Computed values

Hf15MoO32 (P1) by DFT (r2SCAN) (remark: the magnetic order is undecided) → net magnetic moment μ 0.04 μ_B/atom
BaIn$_{4}$Te$_{7}$ (No. 31) by r2SCAN+rVV10 → net magnetic moment μ 0.00 μ_B/atom
BaSnAs$_{2}$ (No. 140) by r2SCAN+rVV10 → net magnetic moment μ 0.00 μ_B/atom
K$_{2}$Zn$_{3}$O$_{4}$ (No. 15) by DFT (r2SCAN) → net magnetic moment μ 0.00 μ_B/atom